First-principles data

optB88-vdW//r²SCAN+rVV10 run on bare Mo(110), tricarbonyl(cycloheptatriene)molybdenum adsorbed on a full inhibitor layer of 3-hexyne (bound by hexyne → C6H9* + ½ H2; 3.3 per nm²), 1.54 nm² cell (remark: not checked against measurements) finished: molecular adsorption energy (negative if bound) = -0.81 eV
optB88-vdW//r²SCAN+rVV10 run on a-Si3N4 surface bearing 4.3 NH2 groups and 4.3 NH groups per nm², tetrakis(dimethylamido)hafnium adsorbed on a full inhibitor layer of 2,2,6,6-tetramethyl-3,5-heptanedione (enol) (bound by Hthd + NH2* → C11H19O2* + NH3; 1.7 per nm²), 1.16 nm² cell (remark: not checked against measurements; one patch of a glass that a learned potential made; the slab has a lower form) finished: molecular adsorption energy (negative if bound) = -0.93 eV
optB88-vdW//r²SCAN+rVV10 run on bare Ru(0001), methoxo(methyl)bis(methylcyclopentadienyl)hafnium adsorbed on a full inhibitor layer of trimethoxy(propyl)silane (bound by Si(nPr)(OMe)3 → SiC6H15O3* + ½ H2; 1.9 per nm²), 1.57 nm² cell (remark: not checked against measurements) finished: molecular adsorption energy (negative if bound) = -1.00 eV
r²SCAN+rVV10 run on dried amorphous SiO2, with strained, exposed Si and 1.4 free OH per nm², Si2H6 adsorbed, 1.45 nm² cell (remark: not checked against measurements; a lower, reacted state exists; one patch of a glass that a learned potential made; the slab has a lower form) finished: molecular adsorption energy (negative if bound) = -0.50 eV
optB88-vdW//r²SCAN+rVV10 run on TiN(111), with a full layer of O in the places of the next N, and H on one O in three, dichlorobis(cyclopentadienyl)hafnium adsorbed, 0.93 nm² cell (remark: not checked against measurements) finished: molecular adsorption energy (negative if bound) = -1.17 eV
optB88-vdW//r²SCAN+rVV10 run on a-Al2O3 with a surface OH coverage of 7.2 per nm², H2 adsorbed on a full inhibitor layer of HCOOH (bound by HCOOH + OH* → CHO2* + H2O; 4.5 per nm²), 1.11 nm² cell (remark: r2SCAN+rVV10 missed its lab check on layers' densities and losses; one patch of a glass that a learned potential made; the slab has a lower form) finished: molecular adsorption energy (negative if bound) = -0.12 eV
optB88-vdW//r²SCAN+rVV10 run on clean Cu(111) surface, SiH2I2 adsorbed, 0.88 nm² cell (remark: not checked against measurements; the adsorbed molecule has a nearly broken bond) finished: molecular adsorption energy (negative if bound) = -1.96 eV
r²SCAN+rVV10 run on clean W(110) surface, tetrakis(dimethylamido)hafnium adsorbed on a full inhibitor layer of benzotriazole (bound by benzotriazole → C6H5N3*; 2.0 per nm²), 1.48 nm² cell (remark: not checked against measurements) finished: molecular adsorption energy (negative if bound) = -1.12 eV
ωB97M-V//r²SCAN+rVV10 run on a-HfO2 with a surface OH coverage of 6.7 per nm², dimethylbis(methylcyclopentadienyl)hafnium adsorbed on a full inhibitor layer of acetic acid (bound by AcOH + OH* → C2H3O2* + H2O; 6.7 per nm²), less one molecule per cell,, 1.19 nm² cell (remark: not checked against measurements; one patch of a glass that a learned potential made) finished: molecular adsorption energy (negative if bound) = -0.95 eV